Computed values

Crystal & Space group & System & Functional & Remark & d$_{NN}$(Pt–Ga) at q = +1 [angstrom] \\
\hline
CuAu-ordered GaAlAs$_2$ & P-4m2, no. 115 & Pt at an interstitial site ($\mathrm{Pt_{i}}$), atomically ordered alloy & DD-RSH-CAM & this charge state isn't settled & 2.41 \\